DFT results

We ran HSE06 on a (010)-oriented surface of CoSc₂Si₂ [C2/m] (3.9 Å slab) and found that its electronic DOS in a window of about ±0.2 eV centered on the Fermi energy is 0.362 states/eV per atom.

When the (010) surface of Pd5Te [C2/m] (11.9 Å film) is calculated with HSE06, the electronic DOS in a window of about ±0.2 eV centered on the Fermi energy is 0.430 states/eV per atom.

We ran PBEsol on a (110)-oriented surface of AuBa₃ [Cmcm] (8.4 Å slab) and found that its calculated bandgap energy is 0.00 eV.

When neutral V_S (next to 1 W and 2 Zr) in MoS₈WZr₂ [Pmm2] (calculated in a cell of 24 atoms) is calculated with LDA, the electronic DOS in a window of about ±0.4 eV centered on the Fermi energy is 0.499 states/eV per atom.

We ran PET-OMat-S (machine-learned potential) on In_Hg (site 3 of 4) in Hg₄MgTe₅ [Cm] (1 in every 12 substituted) and found that its energy of substitution is -0.38 eV.

We ran r2SCAN on neutral Zr_Nb in Al₂C₂NbZr₃ [P3m1] (calculated in a cell of 32 atoms) and found that its average outward displacement of the defect's nearest neighbors is 0.040 Å and its largest host-atom relaxation distance is 0.135 Å.

When a (11-20)-oriented surface of MgSe₂Sr [R-3m] (10.3 Å slab) is calculated with HISS, the CBM depth below vacuum is 2.30 eV.

When HfSe₈TaZr₂ [C2/m] is calculated with BEEF-vdW, the electronic DOS in a window of about ±0.4 eV centered on the Fermi energy is 0.317 states/eV per atom.

When Cd₂Hg₄Mg₂Se₇Te [I4mm] is calculated with PBEsol, the electronic DOS in a window of about ±0.4 eV centered on the Fermi energy is 0.349 states/eV per atom.

When Al₇C₄GeO₄ [Cm] (pair in the close arrangement) is calculated with LDA, the calculated largest gap near E_F is 0.290 eV and the calculated HOMO-LUMO energy gap ΔE_HL is 0.000 eV.

We ran r2SCAN on a neutral Ge vacancy in Ti3Ni3Ge2Si [P-62m] (27-atom cell) and found that its average outward displacement of the defect's nearest neighbors is -0.116 Å and its largest host-atom relaxation distance is 0.221 Å.

We ran WC on a (001)-oriented surface of DyIn₂Ni [Cmcm] (3.7 Å slab) and found that its magnetic moment is 1.14 μB per atom.

We ran MACE-MPA-0+D3(BJ) (machine-learned potential) on Rb3K5Pd4S4Se4 [P1] and found that its ΔH_f is -0.96 eV per atom.

Measurements on undoped AgAlTe2 (chalcopyrite, I-42d) find a band gap of 2.27 eV (direct). When Mo_Al in chalcopyrite silver aluminium telluride (1 in every 8 substituted) is calculated with HSE06, the calculated largest gap near E_F is 1.251 eV, the calculated HOMO-LUMO energy gap ΔE_HL is 1.251 eV, the total spin magnetic moment of the cell is 1 Bohr magnetons and the highest spin magnetic moment among all atomic sites is 0.822 Bohr magnetons.

We ran PET-MAD-S 1.6 (machine-learned potential) on BrCl₄Cs₄I₃Pb₂ [Amm2] and found that its volume is 43.6 A^3/atom.

We ran HISS on PdS₈Ti₄ [C2/m] and found that its electronic DOS in a window of about ±0.4 eV centered on the Fermi energy is 0.149 states/eV per atom.

When AsCuHfSi [P4/nmm] is calculated with r2SCAN, the electronic DOS in a window of about ±0.2 eV centered on the Fermi energy is 0.159 states/eV per atom.

When neutral Al_Co in AlCoGa₄ [I4/mcm] (calculated in a cell of 24 atoms) is calculated with SOGGA11, the electronic DOS in a window of about ±0.4 eV centered on the Fermi energy is 0.290 states/eV per atom.

We ran N12 on neutral Bi_La (site 1 of 3) in Bi₃La₇N₂ [I4/mmm] (calculated in a cell of 24 atoms) and found that its electronic DOS in a window of about ±0.4 eV centered on the Fermi energy is 0.964 states/eV per atom.

When P_Sb (next to 4 Al) in Al₃As₃In₂Sb₂ [Imm2] (1 in every 10 substituted) is calculated with PBEsol, the calculated largest gap near E_F is 0.371 eV and the calculated HOMO-LUMO energy gap ΔE_HL is 0.371 eV.

When V substituting for Hf (next to 6 C) in Hf4NbC4N [R-3m] (1 in 16) is calculated with PBEsol, the electronic DOS in a window of about ±0.4 eV centered on the Fermi energy is 0.265 states/eV per atom.

When Ta₂Zr [P6₃/mmc] is calculated with r²SCAN+D3(BJ), the electronic DOS in a window of about ±0.4 eV centered on the Fermi energy is 1.390 states/eV per atom.

When LiNbOsSn [F-43m] is calculated with PBEsol, the ΔH_f is -0.32 eV per atom.

We ran HSE06 on BaTa2O6 [P-31m] and found that its K_0 is 97 GPa.

When Ga_Zn in CsRb₃Sn₂Zn₂ [Pm] (1 in every 8 substituted) is calculated with r2SCAN, the total spin magnetic moment of the cell is 1 Bohr magnetons and the highest spin magnetic moment among all atomic sites is 0.122 Bohr magnetons.

When a (001)-oriented surface of MgNb₂S₄ [Pnnm] (8.4 Å slab) is calculated with r2SCAN, the calculated bandgap energy is 0.16 eV.

When NOTi₁₀ [P-1] is calculated with OFR2, the electronic DOS in a window of about ±0.4 eV centered on the Fermi energy is 0.832 states/eV per atom.

When a (11-20)-oriented surface of GeInN₂Ti₄ [P-6m2] (6.0 Å slab) is calculated with r²SCAN+SOC, the work function φ is 3.63 eV.

We ran PBEsol on Cs₃CuRb₂Sb₂ [R-3m] and found that its Voigt–Reuss–Hill shear modulus is 6.92 GPa, its E_VRH is 18.01 GPa, its C11 is 29.11 GPa, its C12 is 11.29 GPa, its C13 is 4.06 GPa and its C33 is 39.20 GPa.

When neutral V_Li (site 2 of 2) in AlGa₂Li₃O₆ [C2/m] (calculated in a cell of 36 atoms) is calculated with r2SCAN, the total spin magnetic moment of the cell is 1 Bohr magnetons and the highest spin magnetic moment among all atomic sites is 0.112 Bohr magnetons.

We ran r²SCAN+rVV10 on Cd3HgGe2Te8 [C2] and found that its electron effective mass is 0.16 mₑ.

We ran r2SCAN on a (11-20) thin film of FGeSr (~8 Å thick, indexed on the ordered crystal's axes) and found that its calculated bandgap energy is 0.50 eV.